DFT results

## Al2InNSb2 [Cm]
BLYP results
density of states within about 0.2 eV of the Fermi level: 0.254 states/eV per atom

## B8 AlAs, +1.2% biaxial strain in the (0001) plane
SCAN results
density of states within about 0.2 eV of the Fermi level: 0.136 states/eV per atom
energy relative to the unstrained cell: 2.543 meV/atom
mean in-plane stress, positive in tension: 2.226 GPa

## Ca2O3S3ScW [P1]
vdW-DF-cx results
remark: doubtful: a missing or small moment may come from starting with too little spin, or none
density of states within about 0.2 eV of the Fermi level: 0.314 states/eV per atom

## CoGa3Ni2 [P4/mmm], at 4 GPa
LDA results
density of states within about 0.2 eV of the Fermi level: 0.539 states/eV per atom

## AlInSi2Sr2Zn4 [C2]
HSE12 results
density of states within about 0.2 eV of the Fermi level: 0.175 states/eV per atom

## CGaW2 [R3m]
LDA results
density of states within about 0.2 eV of the Fermi level: 0.612 states/eV per atom
mean Fermi velocity: 4.399 10⁵ m/s

## Cu3Au-type HfPt3
SCAN results
density of states within about 0.2 eV of the Fermi level: 0.053 states/eV per atom

## RbRaF6 [Pm-3], +1% uniaxial strain along [001]
r2SCAN results
density of states within about 0.2 eV of the Fermi level: 1.360 states/eV per atom
energy relative to the unstrained cell: 0.167 meV/atom
uniaxial stress, positive in tension: 0.247 GPa

## CuGaRhTi [F-43m], +2.4% biaxial strain in the (111) plane, other dimensions held
r2SCAN+rVV10 results
density of states within about 0.2 eV of the Fermi level: 0.768 states/eV per atom
mean Fermi velocity: 3.011 10⁵ m/s
energy relative to the unstrained cell: 19.43 meV/atom
mean in-plane stress, positive in tension: 8.948 GPa

## CHfSnZr [P-3m1]
vdW-DF-cx results
density of states within about 0.2 eV of the Fermi level: 0.378 states/eV per atom

## BaZn2AgSi [I4mm]
LDA (VWN) results
density of states within about 0.2 eV of the Fermi level: 0.401 states/eV per atom

## Cu4IrMg2Pt [I4/mmm]
HSE06 results
density of states within about 0.2 eV of the Fermi level: 0.210 states/eV per atom

## Sc2ZrRu3Si3 [Amm2]
mBEEF results
density of states within about 0.2 eV of the Fermi level: 0.326 states/eV per atom

## CuNiRhTa [I-4m2]
optB88-vdW results
density of states within about 0.2 eV of the Fermi level: 0.465 states/eV per atom
mean Fermi velocity: 4.596 10⁵ m/s

## AuIn2Pd [P4/mmm]
HSE06 results
density of states within about 0.2 eV of the Fermi level: 0.211 states/eV per atom
mean Fermi velocity: 12.29 10⁵ m/s

## CuP2Si [I-42d]
r2SCAN+SOC results
density of states within about 0.2 eV of the Fermi level: 0.542 states/eV per atom